First-principles data

zinc-blende CdS (F-43m) by optB88-vdW => theoretical band gap 0.97 eV [experiment: band gap = 2.4 eV (sphalerite)]
orthorhombic Sn₂Ni₂CuAu₃ (Amm2), silver-for-copper substitution (Ag_Cu), 1/4 substitution by PBEsol => average distance from the impurity site to the 10 nearest atoms 2.787 Å, ΔV_atom/V_atom -0.457 %
C40 tungsten silicide, (0001)-oriented surface, 11.1 Å thin film by PBE => mean NN distance 2.505 Å, extent of the slab's atomic coordinates along the surface normal 8.999 Å, min. internuclear distance 2.439 Å
NaLaTi2O6 (I-42m), Li substituting for Na, 1 in 4 by r2SCAN => substitution energy 0.28 eV
monoclinic ordered Hf₀.₅Zr₀.₅S₂ (C2/m) by PBE+D3(BJ) => theoretical band gap 0.72 eV
SnGeTe3Se, sheet by PBEsol => density of states within about 0.4 eV of the Fermi energy 0.523 states/eV per atom, enthalpy of mixing from the two-dimensional end members SnGeSe₄ and SnGeTe₄ of the same structure type 16.12 meV per atom
monoclinic AlY₂Sc₃N₆ (C2) by PBEsol => harmonic mean of the directional hole effective masses 0.681 m0
monoclinic Sn₂Hf₂S₃Te₄Se (Pm) by r²SCAN+D3(BJ) => V/N 28.3 Å^3/atom